Formula; System; Functional; Remark; Core-level Al 2p3/2 binding energy (from the vacuum level of the adsorbate-free surface, calibrated to one measured line) [eV]
amorphous Al2O3 with a surface fluorine density of 7.2 nm⁻²; "surface Al atom (bonded to F and 3 O, and to C of the adsorbate; 1.4 Å below the adsorbate-free surface's top heavy atom) beside intact adsorbed AlEt3, at a coverage of 0.90/nm²"; PBEsol ΔSCF on r²SCAN+rVV10 geometries; "its lab check passed, but had no case like this; one small patch, and a learned potential made the glass; the surface is metastable, as it has a lower form; partly dissociated, with a bond stretched by over 18%; its calibration, in a metal, may not carry over; a bond of the surface opens"; 80.59